We ran DFT-PBE on WMo3S4Se4 (Pm) (remark: doubtful: it includes the strain energy of another functional's geometry) and found that its ΔH<sub>f</sub> is -0.75 eV atom⁻¹.
When Co6 Ti1 W1 (P4/mmm, #123) is calculated with DFT-PBEsol, the DOS near E<sub>F</sub> (about ±0.2 eV) is 0.989 states/eV per atom.